PET-OMat-S (machine-learned potential) run on Mn3Si (Pmmn) finished: shear modulus (Hill average) = 54.50 GPa, Young's modulus (Hill average) = 142.8 GPa, Poisson's ratio (Hill average) = 0.311, longitudinal speed of sound in a polycrystal = 5.288 km/s, transverse speed of sound in a polycrystal = 2.772 km/s, elastic Debye temperature = 411.4 K
HSE06 run on Hf2RuSi2 (100) surface (P4/mbm, No. 127), 9.4 Å thin film finished: work function = 4.2 eV
MACE-MPA-0 (machine-learned potential) run on Ga4AlP3As2 (R3m) finished: elastic constant C44 = 36.63 GPa, Poisson's ratio (Hill average) = 0.281, Vickers hardness (empirical estimate) = 6.184 GPa, longitudinal speed of sound in a polycrystal = 5.680 km/s, transverse speed of sound in a polycrystal = 3.137 km/s, elastic Debye temperature = 372.0 K
rVV10 run on HfZr2PtTe8 (P3m1, No. 156), neutral Zr monovacancy (site 1 of 2), supercell of 36 atoms finished: density of states within about 0.4 eV of the Fermi level = 0.452 states/eV per atom
HSE06 run on In2STe2 (Cm), neutral S-on-Te antisite, 35-atom cell finished: calculated widest gap near the Fermi level = 1.913 eV, calculated gap between filled and empty levels = 1.913 eV
MACE-MPA-0 (machine-learned potential) run on Ca2Cu3AlGe4 (P-4m2), neutral O interstitial, 30-atom cell, from the pure elements finished: defect formation energy = -2.9 eV
PBEsol run on Pt5Cu (010) surface (Cmmm, No. 65), 5.8 Å thin film finished: surface energy = 2.1 J/m²
PET-OMat-S (machine-learned potential) run on CoPt2Al4 (P2/m) finished: shear modulus (Hill average) = 81.88 GPa, Young's modulus (Hill average) = 208.1 GPa, highest zone-centre vibration of the computed cell = 407.8 cm⁻¹, Poisson's ratio (Hill average) = 0.270, longitudinal speed of sound in a polycrystal = 5.389 km/s, transverse speed of sound in a polycrystal = 3.023 km/s
PBEsol run on La3NPSb (110) surface (P2_1/m, No. 11), 11.5 Å thin film finished: ionization potential = 3.5 eV
PBEsol run on PtSeTe (C2/m), neutral Se vacancy, 36-atom cell finished: mean outward shift of the defect site's first shell of neighbours = 0.065 Å, largest shift of a host atom = 0.174 Å
HSEsol run on IrRhCo2 (I-4m2) finished: net moment = 1.2 μB per atom
HSE06 run on orthorhombic TiNiSi (Pnma, No. 62), neutral Ni on the Ti site, 24-atom supercell, referenced to the pure elements (remark: doubtful: it includes the strain energy of another functional's geometry) finished: defect formation energy = 2.3 eV
HSE06 run on Zr4RuRh (P4/mmm), neutral Rh vacancy, 24-atom cell finished: density of states within about 0.4 eV of the Fermi level = 0.626 states/eV per atom
PBEsol run on MgCr2Te4 (I4_1/amd, No. 141), Co-on-Cr substitution, 1-in-8 replacement finished: lattice constant a = 8.077 Å, lattice constant c = 11.39 Å, mean distance from the doped site to its 6 nearest neighbours = 2.584 Å, change in volume per atom = -1.500 %
v2-sregTM run on UCuSb2 (100) surface (P4/nmm, No. 129), 8.6 Å thin film finished: density of states within about 0.2 eV of the Fermi level = 0.733 states/eV per atom, spin polarisation near the Fermi level = 46.18 %, largest spin moment on one atom = 2.517 μB
PBEsol run on La3CoBi (I4/mcm, No. 140), Sn-on-Bi substitution, 1-in-6 replacement finished: density of states within about 0.4 eV of the Fermi level = 0.765 states/eV per atom
PBEsol run on CrW5Pt2 (P-4m2, No. 115) finished: volume = 15 Å³ per atom
r2SCAN run on Ca7Sn2GeN2 (Cmmm, No. 65) finished: lattice constant a = 4.798 Å, lattice constant b = 23.95 Å, lattice constant c = 4.890 Å
HSE06 run on zincblende ZnS (F-43m, No. 216), Ge-on-Zn substitution, 1-in-16 replacement finished: calculated widest gap near the Fermi level = 2.223 eV, calculated gap between filled and empty levels = 2.223 eV [measured: undoped ZnS (sphalerite, F-43m): band gap = 3.54 eV (298 K)]
PBEsol run on Fe6Pt3PdNi2 (P4/mmm), Co substituting for Fe (site 1 of 3), 8.33% Co finished: lattice constant a = 2.631 Å, lattice constant c = 21.72 Å, mean distance from the doped site to its 12 nearest neighbours = 2.582 Å, change in volume per atom = -0.276 %
r2SCAN+D3(BJ) run on In2Ga4Te3Se3 (Cm, No. 8), freestanding sheet, layer number N = 1 finished: energy of formation = -0.4 eV per atom
PBEsol run on Rb3LuF6 (C2/m), O substituting for F (3-fold site), 1 in 18 finished: calculated gap between filled and empty levels = 0.539 eV
PBEsol run on RbCo3O6, (010) film, about 13 Å thick (on the ordered crystal's own axes), with Rh for the outermost Co finished: work function = 4.7 eV
r2SCAN run on Mn2AlSi (100) surface (I4/mmm, No. 139), 7.5 Å thin film finished: work function = 4.5 eV